Calculated properties

TiN(111), with a full layer of O in the places of the next N, and H on one O in three, reaction O-H* + AlMe3 → O-AlMe2* + CH4 (AlMe3 = trimethylaluminium), 0.93 nm² cell
functional: r2SCAN+rVV10
net Bader charge of the reacting H atom at the TS: 0.50 e
net Bader charge of the reacting Al atom at the TS: 2.44 e
net Bader charge of the reacting C atom at the TS: -0.66 e

the gas-phase dissociation Zr(CH2SiMe3)Cl3⁺ (rearranged) → Zr(CH2SiMe3)Cl2⁺ (rearranged) + Cl
functional: ωB97M-V//ωB97X-D3(BJ)
remark: not checked against measurements
0 K dissociation energy: 2.14 eV

B_S in free-standing monolayer 1T-SnS2
functional: dielectric-dependent range-separated hybrid r2SCAN
remark: a further charge may be stable
lowest-energy charge state for a mid-gap Fermi level: 1 e
upper end of the range of stable charges: 2 e
lower end of the range of stable charges: -1 e

pristine NiAl(110), O atom (bonded to C, and to Al of the surface; one of 2 alike) of intact adsorbed Cr(CO)6, areal coverage of 1.08 per square nanometer
functional: RPBE ΔSCF on r2SCAN+rVV10 geometries
remark: its lab check passed, but had no case like this; at best metastable, as a reacted form is lower
O 1s core-electron binding energy (CEBE) from E_F on a scale anchored to one measured line: 531.62 eV

a-Si3N4 slab terminated by NH2 (4.3 nm⁻²) and NH (4.3 nm⁻²), tricarbonyl(trimethylenemethane)ruthenium adsorbed on a full inhibitor layer of acetylacetone (enol) (bound by Hacac + NH2* → C5H7O2* + NH3; 3.4 per nm²), 1.16 nm² supercell
functional: optB88-vdW//r2SCAN+rVV10
remark: not checked against measurements; one patch of a glass that a learned potential made; the slab has a lower form
adsorption energy of the intact molecule, negative when bound: -0.64 eV

bare Co(0001), reaction [C4H7O]* + Ru(EtCp)2 → EtCp* + [C4H7O]Ru(EtCp)* (Ru(EtCp)2 = bis(ethylcyclopentadienyl)ruthenium) at a full inhibitor layer of butanal (bound by butanal → C4H7O* + ½ H2; 6.1 per nm²), 1.47 nm² cell, gas at 10 Pa
functional: transition-state theory on rev-vdW-DF2//r2SCAN+rVV10
remark: not checked against measurements; a structure isn't fully relaxed; a surface atom is drawn up, over an unknown barrier; from a constrained structure, not a true saddle; with estimated vibrations
log k (base 10, k in s⁻¹) for the surface reaction from the adsorbed state at 250 °C: -71.6

amorphous InGaZnO4 with a low mass density of 5.24 g cm⁻³, In atom (neighbours O at 2.11, 2.12, 2.14, 2.17 and 2.18 Å; nearest metal Zn at 3.02 Å; 3.35 Å from the defect) at interstitial H (charge 0; as H on metal; nearest metals Zn at 1.7 Å, Zn at 2.3 Å, Zn at 2.9 Å, Ga at 3.1 Å and In at 3.4 Å)
functional: r²SCAN
remark: a learned potential made the glass; this form is never the stable one in HSE06
local s spin magnetization inside the PAW sphere: -0.001 electrons
p component of the local spin magnetization in the PAW sphere: -0.001 electrons
on-site d spin population (PAW sphere): 0.000 electrons

initially bare Al(111), after adsorbing 10.9 H per nm², reaction H(g) → H(surface), 0.83 nm² cell
functional: r2SCAN+rVV10
remark: this method missed its lab check; a rebuilt layer, which a real surface needn't reach
mean energy change of the reaction on going from zero to this coverage: -2.26 eV

reaction Cu(P(CH3)3)(acac)* + O* → Cu(CH3C(O)CHC(CH2)O)(P(CH3)3)* + OH* on Cu(111), acac: acetylacetonate
functional: optB88-vdW//rev-vdW-DF2
remark: this method puts whole depositions too far uphill
reaction energy for separately adsorbed reactants and products: -0.15 eV

H atom transfer from adsorbed H2O to the Al-terminated θ-CuAl2(001) surface, leaving OH*
functional: RPBE//rev-vdW-DF2
intrinsic activation energy of the surface step, from the adsorbed reactant: 0.38 eV
transition-state energy relative to the gas-phase reactant: 0.09 eV

model SiOCH: methylated a-SiO2, 2.8 Si-CH3 nm⁻², 1.4 OH nm⁻², tris(acetylacetonato)iridium adsorbed on a full inhibitor layer of (dimethylamino)trimethylsilane (bound by SiMe3(NMe2) + H* → SiC3H9* + C2H7N; 0.7 per nm²), 1.45 nm² supercell
functional: HSE06-D3(BJ)//r2SCAN+rVV10
remark: not checked against measurements; crowded by its periodic images; one patch of a glass that a learned potential made; the slab may have a lower form
adsorption energy of the intact molecule, negative when bound: -1.16 eV

Ge atom at the [1-210]-axis symmetric tilt grain boundary on the (10-11) plane of hcp Ru, one impurity atom per 0.66 nm²
functional: r²SCAN
remark: not checked against measurements
free-surface segregation energy, ΔE_seg^FS, relative to substitutional solute in bulk Ru, with the solute where cleavage leaves it (negative = segregation favored): -1.98 eV